Simulation summary

r²SCAN+D3(BJ) predicts that C2H3CuClN in P21/m has a computed band gap of 2.91 eV.

HSEsol predicts that Al5As2Sb3 in Cm (+2.25% biaxial strain in the (001) plane) has a computed band gap of 1.55 eV.

HSE predicts that Ba4BrI4P in C2/m has a computed band gap of 2.39 eV.

HSE gives O2RbRh in R-3m a computed band gap of 3.16 eV.